ZnO (P63mc) with Zr on 6.25% of the Zn sites (2.6×10²¹ cm⁻³), periodic array of neutral dopants, at the undoped r2SCAN lattice, no spin-orbit coupling
functional: TASK on r2SCAN geometries
remark: the same calculation in HSE06 missed its lab check
EF − EV: 4.019 eV
shift of the absorption edge to higher energy: 2.309 eV
optical effective mass of electrons m*_opt: 0.711 m_0
plasma energy Ep without background dielectric screening: 3.20 eV

InAs (F-43m) with S on 6.25% of the As sites (1.1×10²¹ cm⁻³), periodic array of neutral dopants, at the undoped r2SCAN+rVV10 lattice, no spin-orbit coupling
functional: TASK on r2SCAN geometries
remark: the same calculation in HSE06 missed its lab check; the sampled k-points may miss some valleys
EF − EV: 1.973 eV
shift of the absorption edge to higher energy: 1.456 eV
optical effective mass of electrons m*_opt: 0.274 m_0
plasma energy Ep without background dielectric screening: 2.37 eV

Zr-doped InGaZnO4 (R3m, 11.1% of Ga sites substituted, 1.4×10²¹ cm⁻³), crystalline, Ga and Zn in distinct layers, ordered neutral dopants, lattice constants fixed at pristine r2SCAN values, SOC neglected
functional: r²SCAN
remark: the same calculation in HSE06 missed its lab check
EF − EV: 3.148 eV
shift of the absorption edge to higher energy: 1.412 eV
optical effective mass of electrons m*_opt: 0.474 m_0
plasma energy Ep without background dielectric screening: 1.99 eV

diamond-structure Ge (Fd-3m) in which P replaces 1.56% of the atoms (N_P = 6.8×10²⁰ cm⁻³), non-SOC calculation, ordered array of neutral impurities, host at its undoped r2SCAN lattice constants, conduction band edge defined at L
functional: HSE06 on r2SCAN geometries
remark: this method missed its lab check; the sampled k-points may miss some valleys
EF − EV: 1.063 eV
shift of the absorption edge to higher energy: 0.389 eV
optical effective mass of electrons m*_opt: 0.172 m_0
plasma energy Ep without background dielectric screening: 2.34 eV

diamond-structure Ge (Fd-3m) in which As replaces 1.56% of the atoms (N_As = 6.8×10²⁰ cm⁻³), non-SOC calculation, ordered array of neutral impurities, host at its undoped r2SCAN lattice constants, conduction band edge defined at L
functional: TASK on r2SCAN geometries
remark: the same calculation in HSE06 missed its lab check; the sampled k-points may miss some valleys
EF − EV: 1.136 eV
shift of the absorption edge to higher energy: 0.474 eV
optical effective mass of electrons m*_opt: 0.173 m_0
plasma energy Ep without background dielectric screening: 2.33 eV

Si-substituted GaN (P63mc, Ga-site dopant fraction 1.39%, dopant density 6.1×10²⁰ cm⁻³), neutral dopants in a periodic supercell, undoped r2SCAN lattice parameters, without SOC
functional: TASK on r2SCAN geometries
remark: the same calculation in HSE06 missed its lab check
EF − EV: 3.910 eV
shift of the absorption edge to higher energy: 1.055 eV
optical effective mass of electrons m*_opt: 0.363 m_0
plasma energy Ep without background dielectric screening: 1.52 eV

R3m phase of InGaZnO4 with titanium impurities occupying 6.25% of the indium lattice sites (7.7×10²⁰ per cm³), crystalline, Ga and Zn in distinct layers, ordered neutral dopants, lattice constants fixed at pristine r2SCAN values, SOC neglected
functional: TASK on r2SCAN geometries
remark: the same calculation in HSE06 missed its lab check; the band is ill-defined, so it's taken as rigid; dopant states pin the Fermi level, so the carrier count is an estimate
EF − EV: 3.430 eV
shift of the absorption edge to higher energy: 0.765 eV

R3m phase of InGaZnO4 with zirconium impurities occupying 6.25% of the zinc lattice sites (7.7×10²⁰ per cm³), crystalline, Ga and Zn in distinct layers, ordered neutral dopants, lattice constants fixed at pristine r2SCAN values, SOC neglected
functional: LAK on r2SCAN geometries
remark: the same calculation in HSE06 missed its lab check
EF − EV: 3.409 eV
shift of the absorption edge to higher energy: 1.453 eV
optical effective mass of electrons m*_opt: 0.501 m_0
plasma energy Ep without background dielectric screening: 2.05 eV

C2/m β-Ga2O3 with 1.67% F substitution on the O sublattice (9.5×10²⁰ dopants/cm³), periodic supercell, dopant charge state q = 0, site next to 3 Ga (1 on tetrahedral sites), undoped r2SCAN cell parameters, site point group m, SOC not included
functional: LAK on r2SCAN geometries
remark: the same calculation in HSE06 missed its lab check; another form is close in energy, and other methods may prefer it
EF − EV: 4.201 eV
shift of the absorption edge to higher energy: 0.959 eV
optical effective mass of electrons m*_opt: 0.429 m_0
plasma energy Ep without background dielectric screening: 1.75 eV

beta-Ga2O3 (C2/m) containing 3.2×10²¹ chlorine atoms per cubic centimeter in place of 5.56% of its oxygen atoms, periodic array of neutral dopants, site beside 3 Ga (1 of them tetrahedral), at the undoped r2SCAN lattice, no spin-orbit coupling
functional: LAK on r2SCAN geometries
remark: the same calculation in HSE06 missed its lab check
EF − EV: 5.034 eV
shift of the absorption edge to higher energy: 1.801 eV
optical effective mass of electrons m*_opt: 0.627 m_0
plasma energy Ep without background dielectric screening: 2.64 eV

bulk InAs (F-43m) in which Si substitutes for 6.25% of the In (N_Si = 1.1×10²¹ cm⁻³), periodically repeated neutral impurity, at the pure host's r2SCAN+rVV10 lattice constants, SOC not included
functional: r²SCAN
remark: the same calculation in HSE06 missed its lab check; the sampled k-points may miss some valleys
EF − EV: 1.451 eV
shift of the absorption edge to higher energy: 1.442 eV
optical effective mass of electrons m*_opt: 0.266 m_0
plasma energy Ep without background dielectric screening: 2.40 eV

As-substituted Si3Ge (P-4m2, 12.5% of the Ge sublattice, dopant concentration 1.5×10²¹ cm⁻³), ordered alloy supercell, periodic charge-neutral doping, pristine r2SCAN lattice constants, SOC not included
functional: HSE06 on r2SCAN geometries
remark: this method missed its lab check; the sampled k-points may miss some valleys
EF − EV: 1.370 eV
optical effective mass of electrons m*_opt: 0.436 m_0
plasma energy Ep without background dielectric screening: 2.18 eV

zinc-blende SiC (3C, F-43m) with 6.25% As substitution on the Si sublattice (3.0×10²¹ dopants/cm³), neutral dopants in a periodic supercell, undoped r2SCAN lattice parameters, without SOC
functional: LAK on r2SCAN geometries
remark: the same calculation in HSE06 missed its lab check
EF − EV: 2.984 eV
optical effective mass of electrons m*_opt: 0.428 m_0
plasma energy Ep without background dielectric screening: 3.12 eV

H-doped SnO2 (P42/mnm, 2.08% of O sites substituted, 1.1×10²¹ cm⁻³), neutral dopants in a periodic supercell, undoped r2SCAN lattice parameters, without SOC
functional: r²SCAN
remark: the same calculation in HSE06 missed its lab check; the Fermi level is uncertain
EF − EV: 2.982 eV
shift of the absorption edge to higher energy: 1.388 eV

In-site-doped InP (F-43m) with 7.3×10²⁰ Si atoms per cm³ (3.7% of that sublattice), periodically repeated neutral impurity, at the pure host's r2SCAN+rVV10 lattice constants, SOC not included
functional: r²SCAN
remark: the same calculation in HSE06 missed its lab check; the band is ill-defined at some k-points; the Fermi level is uncertain; the sampled k-points may miss some valleys
EF − EV: 1.915 eV
shift of the absorption edge to higher energy: 0.926 eV

R3m phase of InGaZnO4 with hafnium impurities occupying 6.25% of the zinc lattice sites (7.7×10²⁰ per cm³), crystalline, Ga and Zn in distinct layers, ordered neutral dopants, lattice constants fixed at pristine r2SCAN values, SOC neglected
functional: LAK on r2SCAN geometries
remark: the same calculation in HSE06 missed its lab check
EF − EV: 3.398 eV
shift of the absorption edge to higher energy: 1.443 eV
optical effective mass of electrons m*_opt: 0.499 m_0
plasma energy Ep without background dielectric screening: 2.06 eV

bulk InAs (F-43m) in which Te substitutes for 6.25% of the As (N_Te = 1.1×10²¹ cm⁻³), periodically repeated neutral impurity, at the pure host's r2SCAN+rVV10 lattice constants, SOC not included
functional: HSE06 on r2SCAN geometries
remark: this method missed its lab check; the sampled k-points may miss some valleys
EF − EV: 1.892 eV
shift of the absorption edge to higher energy: 1.628 eV
optical effective mass of electrons m*_opt: 0.247 m_0
plasma energy Ep without background dielectric screening: 2.49 eV

P63mc phase of ZnO incorporating 1.2×10²¹ Si atoms per cm³ in place of 2.78% of its Zn atoms, neutral dopants in a periodic supercell, undoped r2SCAN lattice parameters, without SOC
functional: HSE06 on r2SCAN geometries
remark: this method missed its lab check
EF − EV: 3.943 eV
shift of the absorption edge to higher energy: 1.653 eV
optical effective mass of electrons m*_opt: 0.521 m_0
plasma energy Ep without background dielectric screening: 2.50 eV

R3m phase of InGaZnO4 with silicon impurities occupying 4% of the indium lattice sites (4.9×10²⁰ per cm³), crystalline, Ga and Zn in distinct layers, ordered neutral dopants, lattice constants fixed at pristine r2SCAN values, SOC neglected
functional: LAK on r2SCAN geometries
remark: the same calculation in HSE06 missed its lab check
EF − EV: 2.691 eV
shift of the absorption edge to higher energy: 0.715 eV
optical effective mass of electrons m*_opt: 0.362 m_0
plasma energy Ep without background dielectric screening: 1.37 eV

heavily Ta-doped In2O3 (Ia-3) with 3.12% substitution on the In sublattice (9.5×10²⁰ cm⁻³), neutral dopants periodically arranged on sites of symmetry 2 with 6-fold oxygen coordination, undoped lattice constants from r2SCAN, SOC omitted
functional: LAK on r2SCAN geometries
remark: the same calculation in HSE06 missed its lab check; another form is close in energy, and other methods may prefer it
EF − EV: 3.552 eV
shift of the absorption edge to higher energy: 1.664 eV
optical effective mass of electrons m*_opt: 0.505 m_0
plasma energy Ep without background dielectric screening: 2.28 eV

Si3Ge in the P-4m2 structure with phosphorus substituting for 12.5% of the germanium (1.5×10²¹ dopant atoms per cm³), ordered alloy supercell, periodic charge-neutral doping, pristine r2SCAN lattice constants, SOC not included
functional: HSE06 on r2SCAN geometries
remark: this method missed its lab check; the sampled k-points may miss some valleys
EF − EV: 1.392 eV
optical effective mass of electrons m*_opt: 0.444 m_0
plasma energy Ep without background dielectric screening: 2.16 eV

GaN (P63mc) with Se on 1.39% of the N sites (6.1×10²⁰ cm⁻³), periodic array of neutral dopants, at the undoped r2SCAN lattice, no spin-orbit coupling
functional: r²SCAN
remark: the same calculation in HSE06 missed its lab check
EF − EV: 3.282 eV
shift of the absorption edge to higher energy: 1.076 eV
optical effective mass of electrons m*_opt: 0.373 m_0
plasma energy Ep without background dielectric screening: 1.50 eV

Ge-doped InGaZnO4 (R3m, 11.1% of In sites substituted, 1.4×10²¹ cm⁻³), crystalline, Ga and Zn in distinct layers, ordered neutral dopants, lattice constants fixed at pristine r2SCAN values, SOC neglected
functional: TASK on r2SCAN geometries
remark: the same calculation in HSE06 missed its lab check
EF − EV: 3.695 eV
shift of the absorption edge to higher energy: 1.039 eV
optical effective mass of electrons m*_opt: 0.479 m_0
plasma energy Ep without background dielectric screening: 1.98 eV

P63mc phase of GaN incorporating 1.2×10²¹ S atoms per cm³ in place of 2.78% of its N atoms, neutral dopants in a periodic supercell, undoped r2SCAN lattice parameters, without SOC
functional: HSE06 on r2SCAN geometries
remark: this method missed its lab check
EF − EV: 4.457 eV
shift of the absorption edge to higher energy: 1.457 eV
optical effective mass of electrons m*_opt: 0.441 m_0
plasma energy Ep without background dielectric screening: 1.95 eV